{"formula": "polar orthorhombic (Pca21) Hf0.5Zr0.5O2 with Y on 12.5% of the cation sites and compensating vacancies on 3.12% of the O sites", "case": "(001) film at 0% biaxial strain, one quasi-random Hf14Zr14Y4O62 cell, single domain, axis 1 the long one and 3 along the polarization as counted from fluorite", "xc": "DFT (LDA)", "remark": "not checked against measurements", "C11 [GPa]": 358, "C22 [GPa]": 392, "C33 [GPa]": 395, "C23 [GPa]": 142, "C13 [GPa]": 134, "C12 [GPa]": 159}
{"formula": "cluster of 2 Ir atoms on the bare InP(110) surface", "case": "lowest form found, including any reaction with the surface", "xc": "r2SCAN+rVV10", "remark": "an atom lies within the surface; it reacts with the surface, and a lower structure may well be missing", "minimum Ir-Ir interatomic distance in the cluster [angstrom]": 2.78, "minimum distance to surface P atoms [angstrom]": 2.23, "net Bader charge of the cluster [e]": -1.00, "net spin magnetisation of the cluster by Hirshfeld partitioning [Bohr magnetons]": 0.0, "E_adh, frozen free-cluster reference (positive = bound) [eV]": 10.96}
{"formula": "amorphous Ga2O3", "case": "Ga atom (bonded to 5 O; 3.99 Å from the defect) at interstitial H (charge -1; as H on metal; nearest metals Ga at 1.6 Å, Ga at 2.5 Å, Ga at 2.6 Å, Ga at 2.8 Å and Ga at 3.7 Å)", "xc": "DFT-r2SCAN", "remark": "not checked against measurements; a learned potential made the glass; usually not the lowest form at this charge; includes a lasting rearrangement of the glass; without the cell's charged background, about 0.2 eV higher per unit of positive charge; with the core hole its sign may differ", "ΔEB(Ga 1s, initial state) with respect to the pristine-film Ga average [eV]": 0.25, "initial-state contribution to the Ga 1s binding energy shift, referenced to the same atom with no defect present [eV]": 0.13}
{"formula": "calcium- and titanium-codoped wurtzite AlN, with 12.5% and 12.5% of cation sites occupied, respectively", "case": "stress-free, one quasi-random Al36Ca6Ti6N48 cell, lowest unconstrained path found for polarization reversal in 48 formula units", "xc": "HSE06 on r2SCAN+rVV10 geometries", "remark": "not checked against measurements", "energy barrier to polarisation reversal, ΔEb [meV per formula unit]": 55.6}
{"formula": "a-TiO2 slab with 4.1 surface OH per nm²", "case": "reaction [C4H9O3P]H* + Ru(EtCp)2 → [C4H9O3P]Ru(EtCp)* + EtCpH (Ru(EtCp)2 = bis(ethylcyclopentadienyl)ruthenium) at a full inhibitor layer of butylphosphonic acid (bound by BuPO3H2 + OH* → PC4H10O3* + H2O; 3.4 per nm²), 1.46 nm² cell, gas at 10 Pa", "xc": "transition-state theory on optB88-vdW//r2SCAN+rVV10", "remark": "not checked against measurements; one patch of a glass that a learned potential made; with estimated vibrations", "log10 of the net turnover frequency in s⁻¹ at 150 °C, neglecting competing reactions": -19.9, "log10 of the net turnover frequency in s⁻¹ at 250 °C, neglecting competing reactions": -16.4, "log10 of the net turnover frequency in s⁻¹ at 350 °C, neglecting competing reactions": -14.0}
{"formula": "ReF3 + F⁺ + 2e⁻ channel in the electron ionization of gas-phase ReF4", "xc": "B2GP-PLYP-D3(BJ)//ωB97X-D3(BJ)", "remark": "not checked against measurements", "thermochemical reaction threshold ΔE(0 K) [eV]": 21.96}
{"formula": "gas-phase reaction [Lu(OMe)3]2 → 2 Lu(OMe)3", "xc": "PBE0-D3(BJ)", "remark": "not checked against measurements", "heat of dissociation at 298 K [kJ mol⁻¹]": 273.7, "entropy of reaction at 298 K and 1 bar [J/(mol K)]": 231}
{"formula": "bare Si(100), with buckled dimers (p(2×2))", "case": "etch step COF2(g) → COF (on 2 Si) + F (on 1 Si) (COF2 breaking its C-F bond), 1.18 nm² cell", "xc": "transition-state theory on r2SCAN+rVV10", "remark": "not checked against measurements", "log10 of the surface reaction rate constant in s⁻¹ at 25 °C, from the adsorbed state": 5.4, "log10 of the surface reaction rate constant in s⁻¹ at 250 °C, from the adsorbed state": 8.4, "log10 of the surface reaction rate constant in s⁻¹ at 600 °C, from the adsorbed state": 10.1}
{"formula": "the reaction MoCp2* + H* → Mo(Cp)* + CpH* on Mo(111)", "xc": "r2SCAN+rVV10//rev-vdW-DF2", "remark": "this method puts whole depositions too far uphill", "ΔE of reaction with adsorbates at infinite separation [eV]": 0.07}
{"formula": "α-quartz SiO2", "sg": "P3221", "case": "Sn on Si's site next to interstitial H, charge +1, C1 symmetry, local vibrational mode: the 2nd highest of 2, a bend or wag of H across its bond to O", "xc": "DFT-r2SCAN", "remark": "may lie within the host's longitudinal optical band", "fraction of the mode's kinetic energy localized on the defect's H atom": 0.73, "mode kinetic energy fraction on O at 0.99 Å from the defect's H": 0.07, "angle of the mode eigenvector to the crystallographic c axis at the defect's hydrogen atom [deg]": 61}
{"formula": "orthorhombic YPtAl", "sg": "Pnma, no. 62", "case": "r2SCAN structure, axes b < a < c", "xc": "r2SCAN + spin-orbit coupling", "ballistic conductance per unit area across the (111) plane [×10¹⁵ S/m²]": 0.373}
{"formula": "splitting of an adsorbed C2H2 molecule into 2 CH adspecies on Ni/Si-terminated NiSi(111)", "xc": "harmonic transition-state theory on rev-vdW-DF2", "remark": "this method missed its lab check on barriers", "log10 of the forward rate coefficient in s⁻¹ at 200 °C": -4.1, "log10 of the forward rate coefficient in s⁻¹ at 300 °C": -1.1, "log10 of the forward rate coefficient in s⁻¹ at 400 °C": 1.0, "lg(k_rev/s⁻¹) at 300 °C, site-normalised, unit coverages": -0.3, "common logarithm of the reaction probability per molecule striking the surface from the gas at 300 °C": 0.0}
{"formula": "melt-quenched amorphous InGaZnO4 (quench rate 270 K/ps)", "case": "O atom (bonded to 1 In, 1 Ga and 1 Zn; 2.58 Å from the defect) at interstitial H (charge -1; as a hydroxyl; nearest metals Ga at 2.2 Å, Ga at 2.3 Å, Ga at 2.6 Å, Zn at 2.7 Å and Ga at 2.8 Å)", "xc": "DFT-r2SCAN", "remark": "such values missed their lab check; a learned potential made the glass; metals trap two of the electrons, and in HSE06 such forms are almost never as stable as charge +1; includes a lasting rearrangement of the glass", "¹⁷O quadrupolar coupling constant C_Q [MHz]": 4.25, "η (EFG)": 0.43}
{"formula": "amorphous oxide with a metal composition of In:Ga:Zn = 4:2:3", "case": "In atom (bonded to 4 O; to 5 O without the defect; 2.47 Å from the defect) at an O vacancy (charge +2; the missing O was bonded to 2 In and 2 Zn; nearest metals In at 2.2 Å, Zn at 2.3 Å, Zn at 2.4 Å, In at 2.5 Å and In at 3.4 Å)", "xc": "HSE06 on r2SCAN geometries", "remark": "such values missed their lab check, which had only other elements; a learned potential made the glass", "¹¹⁵In quadrupole coupling C_Q (eQV_zz/h) [MHz]": -218}
{"formula": "4H-SiC", "sg": "P6_3mc, no. 186", "case": "silicon vacancy neighboring carbon on the silicon site, 4H polytype, charge -2, spin 1, on the hexagonal site of Si and the quasi-cubic site of Si, about C1 symmetry", "xc": "r2SCAN on HSE06 geometries", "total spin population on the C atoms [electrons]": 1.95, "total spin population on the Si atoms [electrons]": 0.05}
{"formula": "cubic In2O3", "case": "iron replacing indium, S6-symmetric In site, neutral, 5 unpaired electrons", "xc": "DFT-r2SCAN", "Fe displacement from the ideal lattice site [angstrom]": 0.00}
{"formula": "wurtzite-structure GaN with 33.3% of its cation sites occupied by Lu", "case": "(0001) film at -3% biaxial strain, one quasi-random Ga32Lu16N48 cell", "xc": "r2SCAN+rVV10", "remark": "not checked against measurements", "kt^2 [%]": 2.6}
{"formula": "gaseous ZnHI", "case": "name: hydridoiodozinc", "xc": "ωB97M-V without VV10//ωB97X-D3(BJ)", "μ [D]": 1.29}
{"formula": "amorphous Ga-Zn oxide (Ga:Zn = 5:1)", "case": "Ga atom (bonded to 5 O at 1.83 to 2.00 Å), defect-free, quenched sample 1", "xc": "DFT-r2SCAN", "remark": "such values missed their lab check; a learned potential made the glass", "⁷¹Ga quadrupole coupling C_Q (eQV_zz/h) [MHz]": -7.7, "η (EFG)": 0.73}
{"formula": "amorphous indium zinc oxide with an atomic In:Zn ratio of 1:3", "case": "O atom (neighbours Zn at 1.89 Å (which has 4 O), Zn at 2.07 Å (5 O), In at 2.10 Å (6 O), In at 2.42 Å (6 O); 2.61 Å from the defect) at interstitial H (charge -1; as H on metal; nearest metals Zn at 1.6 Å, Zn at 1.9 Å, In at 2.9 Å, Zn at 3.0 Å and Zn at 3.0 Å)", "xc": "LAK on r2SCAN geometries", "remark": "such values missed their lab check; a learned potential made the glass; usually not the lowest form at this charge", "¹⁷O quadrupolar coupling constant C_Q [MHz]": 2.31, "η (EFG)": 0.36}
{"formula": "the reaction Al(CH3)Br* → Al(CH3)* + Br* on Al-terminated γ-TiAl(110)", "xc": "rev-vdW-DF2", "length of the breaking Al-Br bond in the transition state [angstrom]": 3.40, "transition-state imaginary-mode wavenumber with immobile slab atoms, sign dropped [cm⁻¹]": 27, "net Bader charge of the adsorbate at the transition state [e]": -0.80, "ZPE difference between transition state and initial state [eV]": 0.00}
{"formula": "orthorhombic TiSi2", "sg": "Fddd, no. 70", "case": "free-standing 0.58 nm diameter [100] nanowire, with a the shortest axis and c the longest, 9 atoms per repeat, as Ti3Si6", "xc": "RPBE on rescaled r2SCAN geometries", "remark": "partly reconstructed from the ideal cut", "broadened density of states at the Fermi level (EF in the band gap) [states/(eV atom)]": 0.0547}
{"formula": "sublimation Ga2(C5H8N3)2(Me)4(s) → Ga2(C5H8N3)2(Me)4(g) (C5H8N3 has SMILES C1CN2CC[N-]C2=N1)", "case": "molecular crystal, space group P-1, 2 formula units per primitive cell, hypothetical packing copied from the Al analogue, an ordered model of a disordered crystal", "xc": "r2SCAN+rVV10//rev-vdW-DF2", "remark": "the same calculation in rev-vdW-DF2 missed its lab check on differences between like compounds", "sublimation energy at 0 K without ZPE [kJ mol⁻¹]": 151.8, "ΔH_sub(298 K) estimated as ΔE_static − 2RT [kJ mol⁻¹]": 146.9}
{"formula": "HfO2 with the monoclinic P21/c structure, Sb acceptors on 18.8% of the cation sublattice, O-site vacancies (4.69%) providing charge compensation", "case": "stress-free, one quasi-random Hf26Sb6O61 cell", "xc": "DFT-HSE06", "remark": "not checked against measurements", "calculated energy gap (counting any defect levels) [eV]": 3.01}